First-principles data

Task: estimate the DFT-r2SCAN result for Pt10SrBa (space group Pmmm).
Answer: 5p orbital population per Ba atom (occupied states) 6.0, mean energy of the filled barium 5p states measured from the Fermi level -12.54 eV, 5d orbital population per Pt atom (occupied states) 9.0 and mean energy of the filled platinum 5d states measured from the Fermi level -3.06 eV

Task: estimate the r²SCAN+rVV10 result for NH4Br (space group P-43m).
Answer: 2p orbital population per N atom (occupied states) 4.2, barycentre of the filled part of the N 2p band referenced to the valence band edge E_v -7.80 eV, 1s orbital population per H atom (occupied states) 0.5, barycentre of the filled part of the H 1s band referenced to the valence band edge E_v -7.80 eV, 4p orbital population per Br atom (occupied states) 5.7 and barycentre of the filled part of the Br 4p band referenced to the valence band edge E_v -0.78 eV

Q: What does DFT-r2SCAN give for Ti3Mg2YS8 (space group R-3m)?
A: The 4d orbital population per Y atom (occupied states) is 1.8, the 3d orbital population per Ti atom (occupied states) is 2.6, the barycentre of the filled part of the Ti 3d band referenced to the valence band edge E_v is -2.71 eV, the 3p orbital population per S atom (occupied states) is 4.9 and the barycentre of the filled part of the S 3p band referenced to the valence band edge E_v is -3.69 eV.

Task: estimate the DFT-r2SCAN result for Sc3PtGa2Al3 (space group P-62m).
Answer: 3d orbital population per Sc atom (occupied states) 1.8, mean energy of the filled scandium 3d states measured from the Fermi level -2.05 eV, 5d orbital population per Pt atom (occupied states) 9.0, mean energy of the filled platinum 5d states measured from the Fermi level -4.43 eV, 4s orbital population per Ga atom (occupied states) 1.1 and mean energy of the filled gallium 4s states measured from the Fermi level -7.01 eV

Q: What does DFT-r2SCAN give for Ga3RhBa4 (space group Pmm2)?
A: The 4p orbital population per Ga atom (occupied states) is 2.8 and the mean energy of the filled gallium 4p states measured from the Fermi level is -1.63 eV.

Q: What does DFT-r2SCAN give for Zn3W4Y2C3 (space group C2/c)?
A: The 2p orbital population per C atom (occupied states) is 3.2 and the mean energy of the filled carbon 2p states measured from the Fermi level is -5.12 eV.

Q: What does r²SCAN+U give for RhFeSr2O6 (space group Fm-3m)?
A: The 3d orbital population per Fe atom (occupied states) is 5.7, the mean energy of the filled iron 3d states measured from the Fermi level is -5.96 eV, the 4d orbital population per Rh atom (occupied states) is 6.7, the mean energy of the filled rhodium 4d states measured from the Fermi level is -4.45 eV, the 2p orbital population per O atom (occupied states) is 5.1 and the mean energy of the filled oxygen 2p states measured from the Fermi level is -3.03 eV.

Task: estimate the DFT-r2SCAN result for IrTiBa (space group P4/nmm).
Answer: 5p orbital population per Ba atom (occupied states) 6.0, mean energy of the filled barium 5p states measured from the Fermi level -14.17 eV, 3d orbital population per Ti atom (occupied states) 2.9, mean energy of the filled titanium 3d states measured from the Fermi level -2.53 eV, 5d orbital population per Ir atom (occupied states) 8.2 and mean energy of the filled iridium 5d states measured from the Fermi level -3.12 eV

Q: What does DFT-r2SCAN give for Ru6W2B (space group Fm-3m)?
A: The 5d orbital population per W atom (occupied states) is 4.6, the mean energy of the filled tungsten 5d states measured from the Fermi level is -3.23 eV, the 4d orbital population per Ru atom (occupied states) is 7.2, the mean energy of the filled ruthenium 4d states measured from the Fermi level is -3.15 eV, the 2p orbital population per B atom (occupied states) is 2.4 and the mean energy of the filled boron 2p states measured from the Fermi level is -5.21 eV.

Task: estimate the DFT-r2SCAN result for Ir2AlBa4O10 (space group Cmc21).
Answer: 5p orbital population per Ba atom (occupied states) 5.9, barycentre of the filled part of the Ba 5p band referenced to the valence band edge E_v -11.77 eV, 3p orbital population per Al atom (occupied states) 0.7, barycentre of the filled part of the Al 3p band referenced to the valence band edge E_v -4.46 eV, 5d orbital population per Ir atom (occupied states) 6.6 and barycentre of the filled part of the Ir 5d band referenced to the valence band edge E_v -4.27 eV

Q: What does DFT-r2SCAN give for In3Ga2 (space group C2/c)?
A: The 5s orbital population per In atom (occupied states) is 1.2, the mean energy of the filled indium 5s states measured from the Fermi level is -4.70 eV, the 5p orbital population per In atom (occupied states) is 1.6, the mean energy of the filled indium 5p states measured from the Fermi level is -3.58 eV, the 4s orbital population per Ga atom (occupied states) is 1.2 and the mean energy of the filled gallium 4s states measured from the Fermi level is -5.92 eV.

Task: estimate the r²SCAN+rVV10 result for Bi3Sc6Sb2Te (space group C2/m).
Answer: 3d orbital population per Sc atom (occupied states) 1.8, mean energy of the filled scandium 3d states measured from the Fermi level -2.53 eV, 6s orbital population per Bi atom (occupied states) 1.7, mean energy of the filled bismuth 6s states measured from the Fermi level -11.33 eV, 6p orbital population per Bi atom (occupied states) 4.0 and mean energy of the filled bismuth 6p states measured from the Fermi level -2.76 eV